Simulation summary

r2SCAN meta-GGA predicts that Li3Pt4Ge (R-3m) has a rigidity modulus of 69 GPa and an elastic modulus (E) of 179 GPa.